NaNdSe₂ [R3̄m, No. 166], (101̄1) surface, terminated by a half-occupied layer of Na, with Se beneath, from the bulk band edges by HSE (remark: 4f levels left out) → electron affinity 2.98 eV
Sc₀.₅Y₀.₅VO₄ [I4₁/amd, No. 141], random solid solution by r²SCAN → mixing energy 10.2 meV/atom, interaction parameter 0.245 eV per shared site, density 4.02 g/cm³, volume above Vegard's law 0.1 %
Ta₀.₇₃₃W₀.₂₆₇B [Cmcm, No. 63], random solid solution by r²SCAN → mixing energy -8.3 meV/atom, interaction parameter -0.085 eV per shared site, density 14.58 g/cm³, volume above Vegard's law -0.2 %
EuIn₂P₂ [P6₃/mmc, No. 194], (0001) surface, In-terminated, with P beneath by r²SCAN+rVV10 → work function 4.29 eV
ZnInPS [R3m, No. 160], Zn vacancy defect (Vac_Zn) by r²SCAN with HSE06 band edges (remark: further charges may be stable) → transition level above valence band (-1/-2) 0.73 eV, transition level below conduction band (-1/-2) 0.97 eV
Si₂N₂O [Cmc2₁, No. 36], Si-site B complexed with a N vacancy defect (B_Si–Vac_N) by r²SCAN (remark: B_Si–v_N can rearrange into a lower defect) → metastable transition level above valence band (+1/0) 0.08 eV, metastable transition level above valence band (0/-1) 4.67 eV, metastable transition level above valence band (-1/-2) 4.59 eV
LaNi4Rh [Cmmm], (110) surface, ending in Ni over NiRh and, on the other side, ending in LaNi over Ni by r²SCAN → mean surface energy 1.87 J/m², mean tensile surface stress averaged over directions 1.5 N/m
omega-phase Zr, dilute-limit Si incorporation by r²SCAN (remark: it replaces Zr) → heat of solution from its element -0.70 eV, heat of solution at saturation 1.78 eV, change of volume -9.7 Å³ per solute atom